| compound | symmetry | system | theory | result |
|---|---|---|---|---|
| EuPt2B | No. 180 | - | PBE+U | formation energy -0.72 eV/atom |
| AlB4N3P2 | No. 8 | - | GGA-PBEsol | lattice constant a 10.30 Å; lattice constant b 2.739 Å; lattice constant c 7.473 Å; density 3.327 g/cm³; mean distance to the nearest neighbour 1.665 Å; β of the conventional cell 124.4 ° |
| InAl2P3 | No. 25 | +2% [010] uniaxial strain | MACE-MPA-0 (machine-learned potential) | volume 22.7 Å³/atom |
| ordered NiSe0.25Te0.75 | No. 164 | P-3m1 ordered phase, 25% dissimilar pairs | GGA-PBE | density 8.147 g/cm³; mean distance to the nearest neighbour 2.605 Å; lattice constant a 3.951 Å; lattice constant c 21.00 Å |